Computed values

compound	space group	case	method	remark	result
zinc-blende GaAs	-	Ta interstitial defect (Ta_i), defect charge +2, spin moment 3 μB, concentration 1·10²⁰ cm⁻³, neglecting scattering by free electrons and holes	r2SCAN + T-matrix and Boltzmann transport	this method missed its lab check on dopants that give free carriers; the defect's scattering is probably a little low; leaves out scattering by the defect's spin or reorientation	reduction of the lattice thermal conductivity at 300 K 51 %; added thermal resistivity at 300 K 24 m K/kW
AlF3/α-AlF3(01-12) with one AlF3 unit added	-	added Al atom (originally bonded to 5 F) carrying 3 NH2 (the surface has 3 F fewer), simulation cell with a 1.92 nm² cross-section parallel to the surface	r2SCAN+rVV10	-	Bader charge of the Al atom 2.57 e; total Bader charge of the ligands -2.36 e; outward displacement of the Al atom 0.11 Å; length of the Al atom's shortest bond to the surface 1.91 Å; number of the Al atom's remaining bonds to the surface 1
the reaction BH2OC(CH3)(CHC(CH3)(O))* → BHOC(CH3)(CHC(CH3)(O))* + H* on Ru(10-11)	-	-	harmonic transition-state theory on optB88-vdW//rev-vdW-DF2	the same calculation in rev-vdW-DF2 missed its lab check on barriers; a lower, chelated state may have been missed; further bonds break past the saddle	log10 of the forward rate constant in s⁻¹ (200 °C) 13.0; log10 of the forward rate constant in s⁻¹ (300 °C) 13.0; log10 of the forward rate constant in s⁻¹ (400 °C) 13.0
CH3CHI adsorbed on Rh(111) precovered with 6.0 Cl per nm²	-	1.01 nm² cell	optB88-vdW//rev-vdW-DF2	the same calculation in rev-vdW-DF2 missed its lab check on clean surfaces	formation energy (against CH4(g), HI(g) and H2(g)) 0.73 eV
amorphous indium gallium zinc oxide with an atomic ratio of In:Ga:Zn = 1:1:4	-	O atom (bonded to 1 In and 3 Zn; 3.90 Å from the defect) at an O vacancy with one H 3.6 Å away (charge -1; as H on metal; the missing O was bonded to 2 In and 2 Zn; the metals nearest to the vacant site are In at 1.8 Å, In at 2.1 Å, Zn at 2.3 Å, Zn at 2.4 Å and In at 3.5 Å)	r²SCAN	such values missed their lab check; a learned potential made the glass; it may ionize in a larger cell; metals trap two of the electrons, and in HSE06 such forms are almost never as stable as charge +1	quadrupole coupling C_Q of ¹⁷O 2.28 MHz; field-gradient asymmetry η 0.26
bare Ir(111)	-	O atom (bonded to 3 Ir of the surface) of the adsorbed product of the step RuO4 → RuO3* + O*, coverage 0.98 per nm²	r2SCAN ΔSCF on r2SCAN+rVV10 geometries	not checked against measurements; the product may have lower forms	core-level O 1s binding-energy shift (relative to O bonded to Ru in gaseous RuO4, after adding the adsorbate-free surface's work function) -3.67 eV; initial-state part of the O 1s shift (relative to O bonded to Ru in gaseous RuO4, after adding the adsorbate-free surface's work function) -0.16 eV; final-state (screening) part of the O 1s shift (relative to O bonded to Ru in gaseous RuO4, after adding the adsorbate-free surface's work function) -3.51 eV
breaking of the Hf-O bond in a cluster model of HfO2, HfF3-OHf(OH)3, on reaction with F⁻ in the aqueous phase	-	microsolvated by 3 extra waters, 1 mol/L etchant, metal binds the entering ligand first	B3LYP-D4/C-PCM	this method missed its lab check; the metal has fewer neighbors than in many solids, so may react far more easily than its film; the metal may hold too few waters; ωB97M-V's barriers on metals are below measured ones; forms with a further bridge, which can be much lower, were left out	Gibbs energy rise at 25 °C (between the two points that set ωB97M-V's barrier) 67.2 kJ/mol
•Ga≡N3 defect near the interface of SiO2 on polar-face Al0.25Ga0.75N	-	0.6 Å into the Al0.25Ga0.75N from interface 1, the metal face, (0001), of Al0.25Ga0.75N against SiO2, total charge 0, reaction: Ga-H → bare Ga + H on a nearby anion	RPBE	one path at one site in one model; the end is hardly a minimum; the products have a lower arrangement; no saddle lies above both ends; not checked against measurements	reverse barrier 0.00 eV
clean Re(0001)	-	ordered monolayer of the carboxylic acid C5H10O2 (R-COOH → RCOO* + ½ H2, R = butyl), Γ = 4.36 molecules nm⁻², 2/cell	optB88-vdW on rev-vdW-DF2 geometries	this kind of calculation missed its lab check; such changes were mostly too negative; noisy by about 0.05 eV	change in work function on coating -1.49 eV
ordered inverse spinel Zn2SnO4	P4_122, No. 91	Ag interstitial defect (Ag_i)	r²SCAN	the spin is unsure; a lower state may be missing	unpaired electrons (charge +2) 1; unpaired electrons (charge +1) 0.0; local moment on the Ag atom (charge +2, in its PAW sphere) 0.36 μB
interstitial O in amorphous InGaZnO4 of low density (5.24 g/cm³)	-	at a site where it rests at charge 0 as a peroxide ion, with O bonded to Ga at 1.93 Å, Zn at 2.25 Å, In at 2.48 Å, and O bonded to Zn at 2.11 Å, In at 2.15 Å, Zn at 2.38 Å	DD-PBE0	a learned potential made the glass; not checked against measurements, and a related check on crystals missed; a single hole may be bound too weakly; one site in one model; includes a lasting rearrangement of the glass; a lower form of another sort isn't counted	transition level below conduction band (-1/-2) 2.30 eV; transition level above valence band (-1/-2) 1.61 eV
GaP(110) slab, otherwise clean	-	reaction Ga(C2H5)2* → GaC2H5* + H* + C2H4(g) (β-hydride elimination; the group's β H atom goes to a surface Ga atom that is three or more bonds from its site) at two bonded surface atoms (Ga-H and P-Ga(C2H5)2), calculated in a cell of 1.25 square nanometers	transition-state theory on RPBE//r2SCAN+rVV10	not checked against measurements	log10 of the rate constant of crossing the barrier in s⁻¹ (400 °C) 3.1; log10 of the rate constant of crossing the barrier in s⁻¹ (550 °C) 4.8; log10 of the rate constant of crossing the barrier in s⁻¹ (700 °C) 6.0
thermal ALD of HfSi on Si-terminated HfSi(210) (axes b < c < a) from Hf(CH3O)(MeCp)2(CH3), then SiHCl3, then H2	-	doses: 10 Pa for 2 s then 100 Pa for 10 s then 100 Pa for 10 s, with 5 s purges	a mean-field microkinetic model on optB88-vdW//rev-vdW-DF2 (worse than guessing on published processes)	this model missed its lab check; the model has no sink for the precursor's carbon, so any that stays limits growth; some by-products' volatility is assumed; no growth of HfSi, with solid C favoured; that may be false, as this functional puts deposition too far uphill	net Hf growth per cycle (100 °C) 0.00 atoms/nm²; net Si growth per cycle (100 °C) 0.00 atoms/nm²
amorphous indium gallium zinc oxide with an atomic ratio of In:Ga:Zn = 10:1:1	-	O atom (bonded to 3 In and 1 Zn; 3.36 Å from the defect) at an O vacancy holding one H (charge +1; as H on metal; the missing O was bonded to 4 In; nearest metals In at 2.0 Å, In at 2.5 Å, In at 2.6 Å, In at 3.4 Å and In at 4.2 Å)	r²SCAN	such values missed their lab check; a learned potential made the glass	quadrupole coupling C_Q of ¹⁷O 2.98 MHz; field-gradient asymmetry η 0.42
Ti–CH3CH(CH3)O bond scission in surface-bound Ti(CH3CH(CH3)O)4, yielding Ti(CH3CH(CH3)O)3* and CH3CH(CH3)O*, on the Si-terminated (111) facet of C54-phase TiSi2 with 4.4 coadsorbed I atoms per nm²	-	1.82 nm² of surface per periodic cell	harmonic transition-state theory on rev-vdW-DF2	this method missed its lab check on clean surfaces' barriers; the surface itself rearranges; the layer rearranges into a higher form than its reference, and a lower one may exist; any barrier to entering the layer is left out; only an estimate, as no saddle converged; may be too fast, as any rise to the separated fragments isn't counted	log10 of the reaction probability per collision from the gas (300 °C, if the layer doesn't block it) -9.4
interstitial O near the interface of Al2O3 on cation-terminated In0.5Ga0.5As(001)	-	6.0 Å into the In0.5Ga0.5As from interface 2, the lower cation-terminated (001) face of In0.5Ga0.5As against Al2O3, bonded to 1 As + 1 Ga + 1 In at charge +2, bonded to 2 Ga + 2 In at charge -2	HSE06	one site in one model; its depth differs with its charge; this method missed its lab check	transition level above valence band of In0.5Ga0.5As (+2/0) 0.07 eV; transition level below conduction band of In0.5Ga0.5As (+2/0) 0.45 eV; transition level above valence band of amorphous Al2O3 (+2/0) 1.96 eV; transition level below conduction band of amorphous Al2O3 (+2/0) 3.48 eV
Be at the bcc Mo Σ5 (210)[001] symmetric tilt GB	-	area per solute atom of 0.89 nm²	GGA-PBEsol	the same calculation in r2SCAN missed its lab check	segregation energy from a substitutional site in bulk Mo (negative if bound) (most stable site) -1.44 eV
La/V-substituted TiO2 with the α-PbO2 crystal structure (1 Ti-site La and 1 Ti-site V per 16 f.u.)	-	minimum-energy configuration among those examined, at zero applied stress	GGA-PBEsol	the same calculation in r2SCAN+rVV10 missed its lab check; the rutile cell is partly reconstructed; the rutile cell can't hold a distortion that may lower it; the α-PbO2-type cell is partly reconstructed; these methods wrongly put other TiO2 phases below rutile; the α-PbO2-type cell's phonons weren't tested	energy relative to the rutile phase -41.9 meV per formula unit
free-standing h-BN monolayer with one N vacancy and one Cl atom on its surface	-	defect relaxes to a structure with nonequivalent sides, one referred to as upper, at the TS for threading through	r2SCAN+rVV10	-	net spin moment 2 μB
P-substituted Si dangling-bond center (two C and one N back-bond neighbors) near the interface of nitrided SiO2 with the (11-20) face of 4H-SiC	-	interface 2, 0.7 Å inside the 4H-SiC	HISS	one site in one model; not checked against measurements	passivation reaction energy (negative if exothermic) exchanging atoms with black P and Si (Fermi level at mid-gap of 4H-SiC) 0.10 eV
α-Al2O3	-	F–Zn defect pair (F_O–Zn_Al), charge -1, spin 1/2, about C1 symmetry, nucleus: Al with 5 O at 1.83 to 2.00 Å, 3.27 Å from the atom with the most spin	r2SCAN on HSE06 geometries	this charge is never the stable one; the sign means little, as η is near 1	quadrupole coupling eQVzz/h of ²⁷Al -3.09 MHz
Ru(tmm)(CO)3 adsorbed on Al-terminated RuAl(100) precovered with 1.9 tmm per nm²	-	1.61 nm² cell, tmm: trimethylenemethane	rev-vdW-DF2	-	shortest bond from adsorbate Ru to surface Al 2.65 Å; shortest bond from adsorbate C to surface Ru 2.05 Å; shortest bond from adsorbate O to surface Al 1.85 Å
amorphous indium gallium zinc oxide with an atomic ratio of In:Ga:Zn = 5:1:6	-	In atom (neighbours O at 2.11, 2.16, 2.17 and 2.21 Å; H at 1.77 Å; nearest metal Zn at 2.98 Å; 1.77 Å from the defect) at an O vacancy holding two H (charge 0; as two H on metals; the missing O was bonded to 1 In and 2 Zn; nearest metals Zn at 1.9 Å, In at 2.1 Å, Zn at 2.1 Å, Zn at 2.8 Å and Zn at 3.0 Å)	HSE06 on r2SCAN geometries	such values missed their lab check, which had only other elements; a learned potential made the glass; includes a lasting rearrangement of the glass	quadrupole coupling C_Q of ¹¹⁵In 351 MHz; field-gradient asymmetry η 0.55
lanthanum-doped monoclinic Hf0.5Zr0.5O2, S.G. P21/c, 6.25% cation-site doping, O-site vacancies 1.56% compensating and 3.12% uncompensated	-	stress-free, Hf15Zr15La2O61 SQS supercell, one configuration	GGA-PBEsol	not checked against measurements	energy relative to the polar Pca21 phase -21.3 meV per formula unit
cubic Dy2O3	-	substitutional Be on the Dy site (Be_Dy), Wyckoff 8a site, 6-fold coordinated by O, mean neighbour distance 2.28 Å	G₀W₀@r2SCAN + r2SCAN relaxation energies	the host's gap may be too narrow; the carriers probably lie mostly on the host's atoms; not converged with the cell's size; not checked against measurements; 4f levels left out	transition level above valence band (+3/+2) 1.11 eV
β-MoSi2	P6_222, No. 180	P interstitial defect (P_i)	DD-RSH-CAM	-	distance from the P atom to its nearest neighbour, Si (charge +1) 2.04 Å
HfSiO4	I41/amd	Al on Si's site next to Si on Hf's site, charge -2, spin 1/2, about C1 symmetry, nucleus: O with 1 Si at 1.59 Å and 1 Hf at 2.07 Å, 2.75 Å from the atom with the most spin	HSE06	-	principal ¹⁷O hyperfine value (smallest in size) -48.6 MHz; principal ¹⁷O hyperfine value (middle in size) -48.8 MHz; principal ¹⁷O hyperfine value (largest in size) -62.0 MHz; core-polarization part of the isotropic ¹⁷O hyperfine coupling 2.63 MHz
SiH3Cl* → SiH2Cl* + H* on Ni-precovered, Si-terminated NiSi2(111) (15.6 Ni/nm²)	-	1.15 nm² of surface per periodic cell	rev-vdW-DF2	not checked against measurements	reaction energy (each species adsorbed separately) -0.03 eV
N vacancy near the interface of Si3N4 on the polar faces of GaN	-	6.0 Å into the GaN from interface 2, the N face, (000-1), of GaN against Si3N4, at a site bonded to 4 Ga, Fermi level at the VBM of GaN, against N2 molecules	HSE06	one site in one model; not checked against measurements	formation energy (charge +3) 0.21 eV; formation energy (charge +2) 0.68 eV; formation energy (charge +1) 1.09 eV; formation energy (charge 0) 4.04 eV; formation energy (charge -1) 7.08 eV
bare β-Ga2O3(010)	-	ordered monolayer of the alcohol C4H10O (R-OH → RO* + H*, R = butyl, H* on a surface anion), 4.37 molecules per nm², 3 per cell	optB88-vdW on rev-vdW-DF2 geometries	not checked against measurements; the uncoated surface has a lower, rebuilt form; includes a rearrangement of the surface	reaction energy per molecule (from the uncoated surface and the gas, negative if favourable) -2.27 eV
monoclinic HfO2	-	Mg–Si defect pair (Mg_Hf–Si_Hf), charge -1, spin 1/2, about C1 symmetry, nucleus: Si with 5 O at 1.67 to 1.84 Å, part of the defect, 1.72 Å from the atom with the most spin	r2SCAN on HSE06 geometries	this charge is never the stable one; the isotropic part lacks core polarization	isotropic ²⁹Si hyperfine coupling a 22.4 MHz; axial ²⁹Si hyperfine coupling b (A∥ = a + 2b) -0.43 MHz
short-circuited RuAl(110)/Hf0.5Zr0.5O2(001)/RuAl(110) capacitor with a ferroelectric Pca2_1 film	-	8 cation planes thick, ordered alloy, CsCl-type RuAl strained to fit the film, abrupt single-domain model, polarization counted from cubic fluorite, with 1/2 O added and 1/2 H added for each outermost cation at its top interface, polarized toward the top interface, at the interface that the polarization points toward	r2SCAN+rVV10	not checked against measurements	areal density of contacts from the film's Hf to the electrode's Ru 7.6 per nm²; shortest length of contacts from the film's Hf to the electrode's Ru 2.95 Å; mean length of contacts from the film's Hf to the electrode's Ru 3.33 Å; areal density of contacts from the film's Hf to the electrode's Al 6.3 per nm²; shortest length of contacts from the film's Hf to the electrode's Al 3.06 Å; mean length of contacts from the film's Hf to the electrode's Al 3.23 Å